First-principles data

1. chlorinated monoclinic HfO<sub>2</sub>(-111) with 2.3 terminal Cl per nm² and 6.9 bridging Cl per nm², one impact of a neutral 15 eV Ar atom, incident along the normal, aimed at a point 0.1 Å from the highest Hf atom, on a line that passes 0.10 Å from Hf at the top and 1.27 Å from O 1.5 Å below the top, slab at 0 K, depths below the host's highest atom, negative above it: r2SCAN molecular dynamics (remark: one trajectory, not a mean) projectile KE after 54.8 fs 3.24 eV, projectile KE after 68.4 fs 4.68 eV, projectile KE after 81.9 fs 4.94 eV, projectile KE after 95.1 fs 5.06 eV, projectile KE after 108.2 fs 5.11 eV, projectile KE after 121.3 fs 5.11 eV
2. bare Si(100) p(2x2) slab with tilted dimers, one impact of a neutral 50 eV Ne atom, impact along the surface normal, target point offset 0.1 Å from the highest Si, initial lateral distances 0.10 Å to top Si and 1.82 Å to subsurface Si (1.4 Å deep), substrate temperature 0 K, depths referenced to the highest host atom, positive inward: r2SCAN molecular dynamics (remark: the pseudopotentials make the closest collision's repulsion too low; one trajectory, not a mean) projectile KE after 0.6 fs 49.95 eV, projectile KE after 3.6 fs 49.68 eV, projectile KE after 6.6 fs 48.29 eV, projectile KE after 9.6 fs 42.33 eV, projectile KE after 13.3 fs 6.00 eV, projectile KE after 16.6 fs 1.05 eV